Simulation summary

Ta3Co (P4/mmm, No. 123) was studied in PBEsol+SOC, where its calculated band gap equals 0.0 eV. ReRh2Al3 (P4/mmm, No. 123) was studied in revTPSS, where its calculated band gap equals 0.0 eV. Within OFR2, infinite-layer SrCuO2 (P4/mmm) is found to have a ΔE_f of -1.8 eV atom⁻¹. Within DFT-r2SCAN, AuInAg2 (P4/mmm) is found to have a ρ of 11.70 g/cm³, an average nearest-neighbor distance of 2.904 Å, a unit-cell edge length a of 3.097 Å, a lattice constant c of 7.808 Å and an average nearest-neighbor distance at the 13-coordinate Ag site of 3.045 Å.